Simulation summary

Within rev-vdW-DF2, the fragmentation of surface-bound Mo(HCl)(NH2)Cl3 into surface-bound Mo(NH2)Cl3 and HCl on the (001) face of beta-Mo2N terminated by molybdenum and nitrogen is found to have a r(Mo···Cl) of the scissile bond in the transition structure of 4.04 angstrom, a magnitude of the imaginary vibrational wavenumber at the saddle point, slab kept rigid of 19 1/cm, a net charge on the adsorbate at the saddle point (Bader partitioning) of -1.13 e and a zero-point energy correction to the forward activation energy of -0.01 eV.